Computed values

B2GP-PLYP-D3(BJ)//ωB97X-D3(BJ) gives gaseous AlH2(NMe3) (name: dihydrido(trimethylamine)aluminium) (remark: not checked against measurements) a vertical ionization energy of 6.08 eV, an adiabatic ionization energy of 5.14 eV, an adiabatic electron affinity of 0.11 eV and an anion vertical detachment energy of 0.51 eV.